First-principles data

When Sr2AlO4 (space group I4/mmm) is calculated with DFT (PBEsol) (remark: doubtful: the average over energy may be far from the value at the Fermi level itself, and can even change the other way), the average DOS within approximately ±0.2 eV of the Fermi level is 1.050 states/eV per atom. We ran CHGNet 0.3.0+D3(BJ) (machine-learned potential) on scandium aluminum nitride (Sc3Al2N5) (space group No. 166) (+3% biaxial strain in the (0001) plane, other dimensions held) and found that its strain-induced change in total energy is 22.73 meV atom⁻¹ and its mean in-plane stress σ_∥ (positive = tensile) is 12.05 GPa. We ran HISS+SOC on strontium lead fluoride (SrPb2F6) (space group No. 71) and found that its calculated energy gap is 6.04 eV. When hafnium molybdenum titanium nitride (Hf2MoTiN2) (space group No. 38) is calculated with OFR2, the average DOS within approximately ±0.2 eV of the Fermi level is 0.512 states/eV per atom.